## gallium mononitride, La at the Ga position, neutral defects, 1 × 10²⁰ cm⁻³, directionally averaged
PBEsol (partly with r²SCAN force constants) + T-matrix and Boltzmann transport results
remark: the same calculation in r2SCAN missed its lab check; from a small supercell, whose images affect the defect strongly
lattice thermal conductivity at 200 K: 117 W/(m K)
lattice thermal conductivity at 400 K: 71.8 W/(m K)
lattice thermal conductivity at 600 K: 53.4 W/(m K)

## monoclinic zirconium(IV) oxide, C at the Zr position, direction-averaged, neutral vacancy-interstitial-type complex with carbon off-center, concentration 1x10^20 cm^-3
r²SCAN + T-matrix and Boltzmann transport results
remark: this method missed its lab check; the host's anharmonic force constants fit less well than usual
lattice thermal conductivity at 200 K: 11.1 W/(m K)
lattice thermal conductivity at 400 K: 6.50 W/(m K)
lattice thermal conductivity at 600 K: 4.80 W/(m K)

## aluminium nitride, Zn in an interstitial position, defect charge +2, conc. 1E20 cm-3, w/o free-carrier scattering, directional avg.
r²SCAN + T-matrix and Boltzmann transport results
remark: this method missed its lab check on dopants that give free carriers; the defect's scattering is probably a little low
lattice thermal conductivity at 200 K: 170 W/(m K)
lattice thermal conductivity at 400 K: 97.5 W/(m K)
lattice thermal conductivity at 600 K: 71.9 W/(m K)

## alpha-Al2O3 (R-3c), Be on Al's site, charge -1, Be relaxed off the site, no free-carrier scattering, 1e20 defects/cm³, averaged over directions
r²SCAN + T-matrix and Boltzmann transport results
remark: this method missed its lab check on dopants that give free carriers; the defect's scattering is probably a little low
lattice thermal conductivity at 200 K: 62.6 W/(m K)
lattice thermal conductivity at 400 K: 24.5 W/(m K)
lattice thermal conductivity at 600 K: 16.0 W/(m K)

## indium monophosphide, Sb at the In position, 1 × 10²⁰ cm⁻³ defects in the +1 charge state, 1 unpaired electron each, excluding scattering by free carriers
r²SCAN + T-matrix and Boltzmann transport results
remark: this method missed its lab check on dopants that give free carriers; the defect's scattering is probably a little low; leaves out scattering by the defect's spin or reorientation
lattice thermal conductivity at 200 K: 27.6 W/(m K)
lattice thermal conductivity at 400 K: 16.3 W/(m K)
lattice thermal conductivity at 600 K: 11.4 W/(m K)

## aluminium antimonide, Sn at the Al position, N_defect = 1e20 cm^-3, charge state +1, free-carrier scattering omitted
r²SCAN + T-matrix and Boltzmann transport results
remark: this method missed its lab check on dopants that give free carriers; the defect's scattering is probably a little low
lattice thermal conductivity at 200 K: 42.4 W/(m K)
lattice thermal conductivity at 400 K: 24.5 W/(m K)
lattice thermal conductivity at 600 K: 17.0 W/(m K)

## baddeleyite-type hafnium(IV) oxide, Si at the Hf position, defect charge -2, conc. 1E20 cm-3, w/o free-carrier scattering, directional avg.
r²SCAN + T-matrix and Boltzmann transport results
remark: this method missed its lab check on dopants that give free carriers; the defect's scattering is probably a little low; the host's anharmonic force constants fit less well than usual
lattice thermal conductivity at 200 K: 15.5 W/(m K)
lattice thermal conductivity at 400 K: 8.19 W/(m K)
lattice thermal conductivity at 600 K: 5.76 W/(m K)

## zinc-blende GeSi, W at the Si position, ordered host lattice, charge-neutral defect with 2 unpaired electron spins, N_defect = 1 x 10^20 cm^-3
r²SCAN + T-matrix and Boltzmann transport results
remark: this method missed its lab check; leaves out scattering by the defect's spin or reorientation; the real, disordered material conducts heat much less well
lattice thermal conductivity at 200 K: 48.5 W/(m K)
lattice thermal conductivity at 400 K: 29.9 W/(m K)
lattice thermal conductivity at 600 K: 23.0 W/(m K)

## 3C-carborundum, B in an interstitial position, N_defect = 1e20 cm^-3, charge state +3, free-carrier scattering omitted
HSE06 (partly with r²SCAN force constants) + T-matrix and Boltzmann transport results
remark: the same calculation in r2SCAN missed its lab check on dopants that give free carriers; the defect's scattering is probably a little low; may not be converged in the phonon mesh
lattice thermal conductivity at 200 K: 631 W/(m K)
lattice thermal conductivity at 400 K: 259 W/(m K)
lattice thermal conductivity at 600 K: 169 W/(m K)

## α-gallium sesquioxide, V_O, defect charge +2, conc. 1E20 cm-3, w/o free-carrier scattering, directional avg.
PBEsol (partly with r²SCAN force constants) + T-matrix and Boltzmann transport results
remark: the same calculation in r2SCAN missed its lab check on dopants that give free carriers; the defect's scattering is probably a little low; the change in the bonds probably reaches beyond the atoms calculated; a lower structure may have been missed; this charge state may not be the stable one
lattice thermal conductivity at 200 K: 20.3 W/(m K)
lattice thermal conductivity at 400 K: 9.76 W/(m K)
lattice thermal conductivity at 600 K: 6.61 W/(m K)

## boron nitride (F-43m, no. 216), Be at the B position, N_defect = 1e20 cm^-3, charge state -1, free-carrier scattering omitted
r²SCAN + T-matrix and Boltzmann transport results
remark: this method missed its lab check on dopants that give free carriers; the defect's scattering is probably a little low
lattice thermal conductivity at 200 K: 1410 W/(m K)
lattice thermal conductivity at 400 K: 524 W/(m K)
lattice thermal conductivity at 600 K: 376 W/(m K)

## ZnInGaO4 (R3m), interstitial F, ordered model, charge -1, no free-carrier scattering, 1e20 defects/cm³, averaged over directions
PBEsol (partly with r²SCAN force constants) + T-matrix and Boltzmann transport results
remark: the same calculation in r2SCAN missed its lab check on dopants that give free carriers; the defect's scattering is probably a little low; the real, disordered material conducts heat much less well
lattice thermal conductivity at 200 K: 32.2 W/(m K)
lattice thermal conductivity at 400 K: 14.4 W/(m K)
lattice thermal conductivity at 600 K: 9.27 W/(m K)

## bromellite (beryllium monoxide), H at the O position, charge state -1, off-site H (interstitial–vacancy-like), free-carrier scattering neglected, defect concentration 1×10²⁰ cm⁻³, directionally averaged
r²SCAN + T-matrix and Boltzmann transport results
remark: this method missed its lab check on dopants that give free carriers; the defect's scattering is probably a little low
lattice thermal conductivity at 200 K: 219 W/(m K)
lattice thermal conductivity at 400 K: 124 W/(m K)
lattice thermal conductivity at 600 K: 89.2 W/(m K)

## bixbyite diindium trioxide (Ia-3, no. 206), vanadium at the In position, In site with C2 symmetry, charge state +2, free-carrier scattering neglected, defect concentration 1 × 10²⁰ cm⁻³
r²SCAN + T-matrix and Boltzmann transport results
remark: this method missed its lab check on dopants that give free carriers; the defect's scattering is probably a little low
lattice thermal conductivity at 200 K: 17.8 W/(m K)
lattice thermal conductivity at 400 K: 8.50 W/(m K)
lattice thermal conductivity at 600 K: 5.84 W/(m K)

## magnesium monoxide, H at the O position, N_defect = 1e20 cm^-3, charge state +1, free-carrier scattering omitted
PBEsol (partly with r²SCAN force constants) + T-matrix and Boltzmann transport results
remark: the same calculation in r2SCAN missed its lab check on dopants that give free carriers; the defect's scattering is probably a little low
lattice thermal conductivity at 200 K: 75.5 W/(m K)
lattice thermal conductivity at 400 K: 35.8 W/(m K)
lattice thermal conductivity at 600 K: 22.7 W/(m K)

## tetragonal germanium(IV) oxide, Y at the Ge position, defect charge -1, conc. 1E20 cm-3, w/o free-carrier scattering, directional avg.
HSE06 (partly with r²SCAN force constants) + T-matrix and Boltzmann transport results
remark: the same calculation in r2SCAN missed its lab check on dopants that give free carriers; the defect's scattering is probably a little low
lattice thermal conductivity at 200 K: 60.3 W/(m K)
lattice thermal conductivity at 400 K: 29.2 W/(m K)
lattice thermal conductivity at 600 K: 19.6 W/(m K)